Task: estimate the PBEsol ΔSCF on r²SCAN+rVV10 geometries result for a surface O atom (bonded to 3 Hf, and to Si of the adsorbate; 1.0 Å below the adsorbate-free surface's top heavy atom) beside intact adsorbed SiH3Cl on hydroxylated monoclinic HfO2(-111), with 2.3 terminal OH and 2.3 bridging OH per nm² (coverage 0.76 per nm²) (remark: its lab check passed, but had no case like this; partly dissociated, with a bond stretched by over 18%; at best metastable, as a reacted form is lower).
Answer: core-level O 1s binding energy (from the vacuum level of the adsorbate-free surface, calibrated to one measured line) 536.32 eV and core-level O 1s binding-energy shift (relative to the substrate's own line) 0.98 eV

Q: What does HSE06 ΔSCF on r²SCAN+rVV10 geometries give for an O atom (in C4H10AlO3; bonded to O and Al; accepting an H bond from O) of the adsorbed product of the step O-AlEt2* + O3 → O-AlEt(OOOEt)* (earlier: AlEt3 monomer binds at O-H and loses Et as C2H6) on (101)-oriented α-cristobalite SiO2 with a single-silanol surface concentration of 4.9 × 10¹⁴ cm⁻² (coverage = 0.61/nm2) (remark: its lab check passed, but had no case like this; the product may have lower forms)?
A: The core-level O 1s binding energy (from the vacuum level of the adsorbate-free surface, calibrated to one measured line) is 537.72 eV and the core-level O 1s binding-energy shift (relative to the substrate's own line) is -0.24 eV.

Task: estimate the HSE06 ΔSCF on r²SCAN+rVV10 geometries result for a surface O atom (bonded to 4 Zn; 1.7 Å below the adsorbate-free surface's top heavy atom) beside reacted HBr (split into Br (on Zn) and H (on O)) on fluorinated wurtzite ZnO(10-10), with 11.9 F per nm² (coverage 0.75 per nm²) (remark: its lab check passed, but had no case like this; the surface is metastable, as it has a lower form; other products may be lower).
Answer: core-level O 1s binding energy (from the vacuum level of the adsorbate-free surface, calibrated to one measured line) 536.94 eV and core-level O 1s binding-energy shift (relative to the substrate's own line) -0.31 eV

Q: What does HSE06 ΔSCF on r²SCAN+rVV10 geometries give for a surface O atom (bonded to 2 H and Zr; donating an H bond to I; 1.0 Å above the adsorbate-free surface's top heavy atom) beside reacted HI (split into I (on Zr) and H (on O)) on hydroxylated monoclinic ZrO2(-111) surface (4.5 bridging OH/nm²) (coverage = 0.75/nm2) (remark: its lab check passed, but had no case like this; other products may be lower)?
A: The core-level O 1s binding energy (from the vacuum level of the adsorbate-free surface, calibrated to one measured line) is 538.33 eV and the core-level O 1s binding-energy shift (relative to the substrate's own line) is 3.69 eV.

Task: estimate the HSE06 ΔSCF on r²SCAN+rVV10 geometries result for a surface O atom (bonded to H and 2 Al, and to Al of the adsorbate; donating 2 H bonds to O; level with the adsorbate-free surface's top heavy atom; one of 2 alike) beside the adsorbed product of the step O-AlMe(OiPr)* + O3 → O-Al(OiPr)(OOOMe)* (earlier: AlMe2(OiPr) monomer binds at O-H and loses Me as CH4) on hydroxylated α-Al2O3(0001) (15.3 bridging OH/nm²) (coverage = 0.73/nm2) (remark: its lab check passed, but had no case like this; the product may have lower forms).
Answer: core-level O 1s binding energy (from the vacuum level of the adsorbate-free surface, calibrated to one measured line) 536.00 eV and core-level O 1s binding-energy shift (relative to the substrate's own line) 1.84 eV

Task: estimate the HSE06 ΔSCF on r²SCAN+rVV10 geometries result for an O atom (bonded to C; O-C 1.13 Å) of intact adsorbed Mo(CO)6 on bare β-Si3N4(0001) (coverage 0.67 per nm²) (remark: its lab check passed, but had no case like this; the surface is metastable, as it has a lower form; at best metastable, as a reacted form is lower; less sure, as electrons probably drifted into a level that the hole pulls down).
Answer: core-level O 1s binding energy (from the vacuum level of the adsorbate-free surface, calibrated to one measured line) 539.94 eV

Task: estimate the PBEsol ΔSCF on r²SCAN+rVV10 geometries result for a surface O atom (bonded to 3 La, and to Al of the adsorbate; 0.8 Å below the adsorbate-free surface's top heavy atom) beside the adsorbed product of the step O-AlMe2* + H2O → O-AlMe(OH)* + CH4 (earlier: AlMe3 monomer binds at O-H and loses Me as CH4) on La2O3(0001) (hexagonal, hydroxylated, 10.0 OH/nm²) (coverage = 0.83/nm2) (remark: its lab check passed, but had no case like this; one of several forms of this termination; the surface is metastable, as it has a lower form; the product may have lower forms; a little less sure, as it converged slowly).
Answer: core-level O 1s binding energy (from the vacuum level of the adsorbate-free surface, calibrated to one measured line) 533.03 eV

Q: What does HSE06 ΔSCF on r²SCAN+rVV10 geometries give for a surface O atom (bonded to H and Ga, and to Ga of the adsorbate; 0.3 Å below the adsorbate-free surface's top heavy atom) beside the adsorbed product of the step O-GaEt2* + O3 → O-GaEt(CH2CH2-OOOH)* (earlier: GaEt3 binds at O-H and loses Et as C2H6) on hydroxylated β-Ga2O3(010), with 5.8 terminal OH and 5.8 bridging OH per nm² (coverage 0.73 per nm²) (remark: its lab check passed, but had no case like this; the product may have lower forms)?
A: The core-level O 1s binding energy (from the vacuum level of the adsorbate-free surface, calibrated to one measured line) is 537.45 eV and the core-level O 1s binding-energy shift (relative to the substrate's own line) is 1.70 eV.

Task: estimate the PBEsol ΔSCF on r²SCAN+rVV10 geometries result for an O atom (bonded to O, and to As of the surface) of intact adsorbed O3 on bare In0.5Ga0.5As(110) (coverage 0.69 per nm²) (remark: its lab check passed, but had no case like this; the alloy is an ordered stand-in; at best metastable, as a reacted form is lower; less sure, as electrons probably drifted into a level that the hole pulls down).
Answer: core-level O 1s binding energy (from the vacuum level of the adsorbate-free surface, calibrated to one measured line) 536.66 eV